wurtzite aluminium nitride (space group P6_3mc), hafnium–zinc defect pair (HfAl–ZnAl), global-minimum configuration found for each charge state; r2SCAN (remark: not checked against measurements); relaxation volume of the defect with charge 0: 11.2 Å3; strain derivative of the formation energy in charge state 0 under tensile biaxial strain in the (001) plane: -271 meV/%; dE_f/dε for uniaxial stress ∥ [100] (ε > 0 in tension, q = 0, min. over orientations): -98 meV/%; strain sensitivity of the defect formation energy under [100] uniaxial tensile stress, signed maximum over orientations (q = 0): -94 meV/%
Si(110) with a single hydrogen atom chemisorbed on each first-layer silicon atom, etch step (*Si)(*SiH)SiBr2 + HBr(g) → (*SiH)SiBr3 + *SiH (HBr breaking the Si-Si back bond; once the site has reacted with 1 HBr), simulation cell of 1.25 nm²; r²SCAN+rVV10 (remark: not checked against measurements); adsorption energy E_ads before reaction (negative = exothermic): -0.27 eV; product energy relative to the separated reactants: -2.18 eV